| Compound | Space group | Method | Result |
|---|---|---|---|
| Sn$_{2}$Cd$_{2}$Sb$_{3}$As | C2 | r2SCAN+rVV10 | normalized first moment of the occupied Sb 5s projected density of states about E$_{F}$ -9.39 eV; Sb 5p orbital occupancy per atom 3.8; normalized first moment of the occupied Sb 5p projected density of states about E$_{F}$ -2.50 eV; As 4s orbital occupancy per atom 1.7; normalized first moment of the occupied As 4s projected density of states about E$_{F}$ -11.15 eV; As 4p orbital occupancy per atom 4.0 |
| V$_{2}$OF$_{8}$ | P2/c | HSE06 | calculated band gap E$_{g}$ 4.04 eV |
| Pt$_{6}$FeMg | P4/mmm | r2SCAN | resistivity × MFP, worst axis 9.59 ×10⁻¹⁶ Ω m²; current spin polarisation P 29 % |
| TiOF2 | P4/mmm | r2SCAN | cell volume per atom 14.0 Å³/atom |